Calculated properties

MnNiPd3 in Cmcm | DFT-r2SCAN | mean Mn Bader volume: 10.4 Å^3 | mean Ni Bader volume: 11.6 Å^3 | mean Pd Bader volume: 16.0 Å^3
yttrium tungsten boride YWB3 in P21/m | DFT-r2SCAN | mean Y Bader volume: 14.0 Å^3 | mean W Bader volume: 15.1 Å^3 | mean B Bader volume: 9.4 Å^3